DFT results

## trigonal AlInGa2O6 [P-3m1]
DFT (PBE) results
remark: doubtful: it includes the strain energy of another functional's geometry
formation energy: -1.89 eV/atom

## MgCdPI [P3m1]
r2SCAN+D3(BJ) results
formation energy: -0.61 eV/atom

## tetragonal SrZnVO4 [I4mm]
DFT (r2SCAN) results
remark: doubtful: it includes the strain energy of another functional's geometry
formation energy: -2.29 eV/atom

## monoclinic K2SnCl6 [P2_1/c]
DFT (PBE) results
remark: doubtful: it includes the strain energy of another functional's geometry
formation energy: -1.51 eV/atom
experimental value: K2SnCl6 (Fm-3m): formation enthalpy -1518 kJ/mol (single crystal, 298 K)

## monoclinic ScInGa2O6 [Cm]
MACE-MPA-0 (machine-learned potential) results
formation energy: -2.27 eV/atom

## orthorhombic BaSnSTe [Pmm2]
WC results
formation energy: -1.11 eV/atom

## cubic CdZn3Te4 [P-43m]
TPSS results
remark: doubtful: it includes the strain energy of another functional's geometry
formation energy: -0.39 eV/atom

## cubic Mn3Ga [Fm-3m], spins ferromagnetic
MS2 results
remark: doubtful: it includes the strain energy of another functional's geometry
formation energy: -0.15 eV/atom

## orthorhombic Ta6Cr3Co3C2 [Imm2]
DFT (PBE) results
formation energy: -0.34 eV/atom

## 312 MAX phase Ti3C2Sn
DFT (PBE) results
formation energy: -0.83 eV/atom

## cubic Mg3Bi2 [Pn-3m]
SevenNet-0 (machine-learned potential) results
formation energy: -0.11 eV/atom
experimental value: Mg3Bi2 (P-3m1): formation enthalpy -36.5 kcal/mol

## orthorhombic Ru2AsS [Pmm2]
DFT (LDA) results
formation energy: -0.10 eV/atom

## tetragonal Sr2TiSnO6 [P4/mmm]
LAK results
remark: doubtful: it includes the strain energy of another functional's geometry
formation energy: -3.02 eV/atom

## orthorhombic Mg2Nb [Fddd]
PET-OMat-S (machine-learned potential) results
formation energy: 0.45 eV/atom

## cubic Sc3YN [Pm-3m]
DFT (PBEsol) results
formation energy: -0.61 eV/atom

## cubic Os3Ga [Fm-3m]
DFT (LDA) results
remark: doubtful: it includes the strain energy of another functional's geometry
formation energy: 0.49 eV/atom